Computed values

Task: estimate the r2SCAN result for AuZn4 in I4/m (remark: metallic, and in good metals electrons carry most of the heat).
Answer: B/G ratio 5.31, longitudinal wave speed cL 3.64 km/s, transverse speed of sound 1.41 km/s, Debye velocity 1.60 km/s, Debye temp. 195 K and glass limit of κ_lat 0.60 W/m·K

Q: What does r2SCAN shifted to the HSE06 gap give for Li4RhSbO6 in C2?
A: The direct absorption edge (α = 1 μm⁻¹) is 4.38 eV, the calculated absorption onset relative to the band gap is 0.17 eV, the direct absorption edge (α = 10 μm⁻¹) is 4.52 eV, the absorption coefficient at 589 nm from direct transitions is 0.00 per μm and the photovoltaic efficiency limit of a 0.5 μm film from direct optical transitions is 0.0 %.

Task: estimate the r2SCAN result for Zn3OF4 in Cc.
Answer: elastic stiffness C46 6.3 GPa

Task: estimate the r2SCAN+U result for La3Fe2Cr2CmO12 in Pmm2.
Answer: total moment μ_tot 0.00 μB per formula unit

Task: estimate the r2SCAN result for Cu2 Mg1 Pt3 in Cmmm, No. 65.
Answer: ρλ figure of merit along the worst transport axis 15.1 ×10⁻¹⁶ Ω m²

Task: estimate the r2SCAN + SOC result for Ni2 Pt1 Rh6 in C2/m, No. 12.
Answer: orbital moment μL of Ni for spins parallel to [0.74 0 1] 0.064 Bohr magnetons, orbital moment μL of Pt for spins parallel to [0.74 0 1] 0.024 Bohr magnetons, Ni orbital moment for magnetization along the b axis 0.041 Bohr magnetons and Pt orbital moment for magnetization along the b axis 0.047 Bohr magnetons

Task: estimate the r2SCAN result for Rh5 Sc1 Ti4 in P4/mmm, No. 123.
Answer: Sc-3d N(EF) per eV per Sc atom 0.43, Ti-3d N(EF) per eV per Ti atom 1.46 and Rh-4d N(EF) per eV per Rh atom 0.63

Task: estimate the r2SCAN result for Ag1 Ti1 Zn1 in P4/nmm, No. 129.
Answer: interband part of Im ε(ω) at a photon energy of 0.5 eV 75, interband part of Im ε(ω) at a photon energy of 0.75 eV 57, interband part of Im ε(ω) at a photon energy of 1 eV 57, interband part of Im ε(ω) at a photon energy of 1.25 eV 44, interband part of Im ε(ω) at a photon energy of 1.5 eV 34 and interband part of Im ε(ω) at a photon energy of 2 eV 22

Task: estimate the r2SCAN result for Cd1 Cl6 Ge1 Li2 in R3, No. 146.
Answer: formation energy per atom -1.47 eV atom⁻¹

Task: estimate the r2SCAN result for Y2NpPuO8 in Pmmm.
Answer: m(Np) 1.32 Bohr magnetons and m(Pu) 3.53 Bohr magnetons

Task: estimate the r2SCAN result for silver copper selenide (AgCuSe) in Cm, No. 8.
Answer: average Ag Bader charge 0.28 e, average Cu Bader charge 0.31 e and average Se Bader charge -0.59 e

Task: estimate the r2SCAN+rVV10 result for Bi4 In5 Mg2 in P2/m, No. 10.
Answer: volume per atom 28.0 Å³ per atom